{"formula": "MgIrPt6", "sg": "Fm-3m", "xc": "r²SCAN", "width of the hyperbolic range of photon energy [eV]": 0.00, "chroma C*": 5, "lightness L*": 89, "redness a*": 1, "yellowness b*": 5, "least plasma energy over polarisations [eV]": 6.88}
{"formula": "Ca2Pd2Ga", "sg": "C2/c", "xc": "r²SCAN", "width of the hyperbolic range of photon energy [eV]": 0.00, "chroma C*": 9, "lightness L*": 83, "redness a*": -3, "yellowness b*": 9, "least plasma energy over polarisations [eV]": 2.25}
{"formula": "HfRuP", "sg": "Pnma", "xc": "r²SCAN", "width of the hyperbolic range of photon energy [eV]": 0.00, "chroma C*": 4, "lightness L*": 77, "redness a*": 3, "yellowness b*": 2, "least plasma energy over polarisations [eV]": 2.59}
{"formula": "Mg3Zn", "sg": "P63/mmc", "xc": "r²SCAN", "width of the hyperbolic range of photon energy [eV]": 0.00, "chroma C*": 1, "lightness L*": 94, "redness a*": -1, "yellowness b*": -1, "least plasma energy over polarisations [eV]": 6.42}
{"formula": "ThZrSb2Te2", "sg": "Imm2", "xc": "r2SCAN+D4", "width of the hyperbolic range of photon energy [eV]": 0.00, "chroma C*": 1, "lightness L*": 71, "redness a*": 0.00, "yellowness b*": -1, "share of sunlight that a flat surface absorbs [%]": 55}
{"formula": "SrSn4As5", "sg": "R-3m", "xc": "r²SCAN", "width of the hyperbolic range of photon energy [eV]": 0.14, "chroma C*": 3, "lightness L*": 80, "redness a*": 0.00, "yellowness b*": -3, "least plasma energy over polarisations [eV]": 1.81}
{"formula": "inverse perovskite Sc3AlC", "xc": "r²SCAN", "width of the hyperbolic range of photon energy [eV]": 0.00, "chroma C*": 13, "lightness L*": 74, "redness a*": -1, "yellowness b*": -13, "share of sunlight that a flat surface absorbs [%]": 53}
{"formula": "CaLuNi2As2", "sg": "P63/mmc", "xc": "r²SCAN", "width of the hyperbolic range of photon energy [eV]": 0.06, "chroma C*": 12, "lightness L*": 71, "redness a*": -8, "yellowness b*": 9, "least plasma energy over polarisations [eV]": 0.88}
{"formula": "GeSb", "sg": "Fm-3m", "xc": "r²SCAN", "width of the hyperbolic range of photon energy [eV]": 0.00, "chroma C*": 1, "lightness L*": 96, "redness a*": 0.00, "yellowness b*": 1, "least plasma energy over polarisations [eV]": 10.91}
{"formula": "PtSbS", "sg": "P213", "xc": "r²SCAN", "width of the hyperbolic range of photon energy [eV]": 0.00, "chroma C*": 5, "lightness L*": 69, "redness a*": -5, "yellowness b*": -2, "least plasma energy over polarisations [eV]": 2.65}
{"formula": "SrPtGe", "sg": "Pnma", "xc": "r²SCAN", "width of the hyperbolic range of photon energy [eV]": 0.00, "chroma C*": 13, "lightness L*": 73, "redness a*": 1, "yellowness b*": 13, "least plasma energy over polarisations [eV]": 2.95}
{"formula": "ScPt", "sg": "Cmcm", "xc": "r²SCAN", "width of the hyperbolic range of photon energy [eV]": 0.00, "chroma C*": 2, "lightness L*": 77, "redness a*": 2, "yellowness b*": 0.00, "least plasma energy over polarisations [eV]": 3.58}
{"formula": "Mg2Ga2Al", "sg": "I4/mmm", "xc": "r²SCAN", "width of the hyperbolic range of photon energy [eV]": 0.00, "chroma C*": 0.00, "lightness L*": 95, "redness a*": 0.00, "yellowness b*": 0.00, "least plasma energy over polarisations [eV]": 5.61}
{"formula": "Ba4Sb4I3", "sg": "I4/mmm", "xc": "r²SCAN", "width of the hyperbolic range of photon energy [eV]": 1.52, "chroma C*": 13, "lightness L*": 65, "redness a*": 5, "yellowness b*": 12, "least plasma energy over polarisations [eV]": 0.02}
{"formula": "Y3TcRu2", "sg": "P-3m1", "xc": "r²SCAN", "width of the hyperbolic range of photon energy [eV]": 0.00, "chroma C*": 9, "lightness L*": 74, "redness a*": 2, "yellowness b*": 9, "least plasma energy over polarisations [eV]": 5.96}
{"formula": "MgCuAl", "sg": "Imma", "xc": "r²SCAN", "width of the hyperbolic range of photon energy [eV]": 0.00, "chroma C*": 0.00, "lightness L*": 88, "redness a*": 0.00, "yellowness b*": 0.00, "least plasma energy over polarisations [eV]": 5.45}
{"formula": "Pt2Si", "sg": "P-62m", "xc": "r²SCAN", "width of the hyperbolic range of photon energy [eV]": 0.11, "chroma C*": 4, "lightness L*": 81, "redness a*": -2, "yellowness b*": 3, "least plasma energy over polarisations [eV]": 3.66}
{"formula": "AcSbTe", "sg": "Cmce", "xc": "r²SCAN", "width of the hyperbolic range of photon energy [eV]": 1.18, "chroma C*": 15, "lightness L*": 61, "redness a*": 14, "yellowness b*": 4, "share of sunlight that a flat surface absorbs [%]": 55}
{"formula": "ScZrP", "sg": "Pnma", "xc": "r²SCAN", "width of the hyperbolic range of photon energy [eV]": 0.00, "chroma C*": 6, "lightness L*": 76, "redness a*": 2, "yellowness b*": 5, "least plasma energy over polarisations [eV]": 2.01}
{"formula": "Li2Mg2In", "sg": "R-3m", "xc": "r²SCAN", "width of the hyperbolic range of photon energy [eV]": 0.00, "chroma C*": 7, "lightness L*": 86, "redness a*": -4, "yellowness b*": -6, "least plasma energy over polarisations [eV]": 4.78}
{"formula": "SrPdIn", "sg": "Pnma", "xc": "r²SCAN", "width of the hyperbolic range of photon energy [eV]": 0.00, "chroma C*": 3, "lightness L*": 78, "redness a*": -2, "yellowness b*": -1, "least plasma energy over polarisations [eV]": 2.99}
{"formula": "Li6NiZn2Si3", "sg": "Imm2", "xc": "r²SCAN", "width of the hyperbolic range of photon energy [eV]": 0.00, "chroma C*": 7, "lightness L*": 72, "redness a*": -6, "yellowness b*": -4, "least plasma energy over polarisations [eV]": 3.68}
{"formula": "Mg2PtSb", "sg": "F-43m", "xc": "r²SCAN", "width of the hyperbolic range of photon energy [eV]": 0.00, "chroma C*": 4, "lightness L*": 80, "redness a*": 4, "yellowness b*": -1, "least plasma energy over polarisations [eV]": 5.47}
{"formula": "SrHg4", "sg": "Imma", "xc": "r²SCAN", "width of the hyperbolic range of photon energy [eV]": 0.00, "chroma C*": 7, "lightness L*": 80, "redness a*": 6, "yellowness b*": -4, "least plasma energy over polarisations [eV]": 4.70}
{"formula": "NiSb2", "sg": "Pnnm", "xc": "r²SCAN", "width of the hyperbolic range of photon energy [eV]": 0.00, "chroma C*": 0.00, "lightness L*": 84, "redness a*": 0.00, "yellowness b*": 0.00, "least plasma energy over polarisations [eV]": 4.42}
{"formula": "ThPoTe3", "sg": "P4/nmm", "xc": "r²SCAN", "width of the hyperbolic range of photon energy [eV]": 0.60, "chroma C*": 8, "lightness L*": 75, "redness a*": 2, "yellowness b*": 7, "least plasma energy over polarisations [eV]": 0.17}
{"formula": "Ba4Ti5P2O9", "sg": "P4/mmm", "xc": "r²SCAN", "width of the hyperbolic range of photon energy [eV]": 0.02, "chroma C*": 7, "lightness L*": 49, "redness a*": -1, "yellowness b*": -7, "least plasma energy over polarisations [eV]": 0.39}
{"formula": "Li3NbPd2", "sg": "P4/mmm", "xc": "r²SCAN", "width of the hyperbolic range of photon energy [eV]": 0.00, "chroma C*": 5, "lightness L*": 80, "redness a*": 5, "yellowness b*": 3, "least plasma energy over polarisations [eV]": 4.90}
{"formula": "CaIrSb", "sg": "Pnma", "xc": "r²SCAN", "width of the hyperbolic range of photon energy [eV]": 0.00, "chroma C*": 10, "lightness L*": 70, "redness a*": 9, "yellowness b*": 5, "least plasma energy over polarisations [eV]": 3.04}
{"formula": "NiAs-type RhTe", "xc": "r²SCAN", "width of the hyperbolic range of photon energy [eV]": 0.00, "chroma C*": 14, "lightness L*": 82, "redness a*": -3, "yellowness b*": 14, "least plasma energy over polarisations [eV]": 5.19}
{"formula": "Pd6Pt9P2", "sg": "R-3", "xc": "r²SCAN", "width of the hyperbolic range of photon energy [eV]": 0.00, "chroma C*": 4, "lightness L*": 83, "redness a*": 1, "yellowness b*": 4, "least plasma energy over polarisations [eV]": 3.10}
{"formula": "Pd3Se8", "sg": "R-3", "xc": "r²SCAN", "width of the hyperbolic range of photon energy [eV]": 0.00, "chroma C*": 4, "lightness L*": 70, "redness a*": 0.00, "yellowness b*": 4, "least plasma energy over polarisations [eV]": 2.78}